[HSE06 on r²SCAN geometries] an extra Ni atom in amorphous TiO2, charge +2, mean over cells (remark: not checked against measurements; a learned potential made the glass; a lower path may be missing): diffusion barrier for 10 Å of travel starting at the global-minimum site = 2.23 eV
[r²SCAN+rVV10 on r²SCAN geometries] interstitial Ti in amorphous SiO2, charge: 0, configurational average over supercells (remark: not checked against measurements; a learned potential made the glass; may be too low, as a lower state was found; a lower path may be missing; a saddle is unconfirmed): diffusion barrier for 10 Å of travel starting at the global-minimum site = 2.94 eV
[r²SCAN+rVV10 on r²SCAN geometries] interstitial La in amorphous Y2O3, charge: +3, configurational average over supercells (remark: not checked against measurements; a learned potential made the glass; may be too low, as a lower state was found; a lower path may be missing): diffusion barrier for 10 Å of travel starting at the global-minimum site = 5.26 eV
[r2SCAN] added Zn atom in borophosphosilicate glass, 3 B + 2 P per 14 Si, charge: 0, configurational average over supercells (remark: not checked against measurements; the glass is a bond-switching model): diffusion barrier for 10 Å of travel starting at the global-minimum site = 2.07 eV
[DD-PBE0 on r²SCAN geometries] interstitial Ga in amorphous Y2O3, charge: +3, configurational average over supercells (remark: not checked against measurements; a learned potential made the glass): diffusion barrier for 10 Å of travel starting at the global-minimum site = 4.38 eV
[r²SCAN+rVV10 on r²SCAN geometries] interstitial Ru in amorphous TiSi2O6, charge: +2, configurational average over supercells (remark: not checked against measurements; a learned potential made the glass): diffusion barrier for 10 Å of travel starting at the global-minimum site = 2.11 eV
[r2SCAN] Zn atom dissolved interstitially in amorphous SiOCN with 11% H content, charge: 0, configurational average over supercells (remark: not checked against measurements; the glass is a bond-switching model; a lower path may be missing; an electronic state is unsure): diffusion barrier for 10 Å of travel starting at the global-minimum site = 2.71 eV
[DD-PBE0 on r²SCAN geometries] interstitial Rh in amorphous SnO2, charge: +3, configurational average over supercells (remark: not checked against measurements; a learned potential made the glass; charge or spin leaves the guest in some cells; an electronic state is unsure): diffusion barrier for 10 Å of travel starting at the global-minimum site = 4.21 eV
[r2SCAN] interstitial Ir in amorphous Si2N2O, charge: 0, configurational average over supercells (remark: not checked against measurements; a learned potential made the glass; the guest binds to a flaw of the glass in some cells): diffusion barrier for 10 Å of travel starting at the global-minimum site = 3.61 eV
[r2SCAN] interstitial Al in amorphous HfAl2O5, charge: +3, configurational average over supercells (remark: not checked against measurements; a learned potential made the glass; a saddle is unconfirmed; may be too low, as a lower state was found; a lower path may be missing; the glass settles at the lowest site, which raises the barrier): diffusion barrier for 10 Å of travel starting at the global-minimum site = 3.88 eV
[HSE06 on r²SCAN geometries] interstitial In in amorphous La2O3, charge: +1, configurational average over supercells (remark: not checked against measurements; a learned potential made the glass; a lower path may be missing; the glass settles at the lowest site, which raises the barrier): diffusion barrier for 10 Å of travel starting at the global-minimum site = 3.27 eV
[r2SCAN] interstitial Co in amorphous Nb2O5, charge: 0, configurational average over supercells (remark: not checked against measurements; a learned potential made the glass; charge or spin leaves the guest in some cells; an electronic state is unsure): diffusion barrier for 10 Å of travel starting at the global-minimum site = 1.01 eV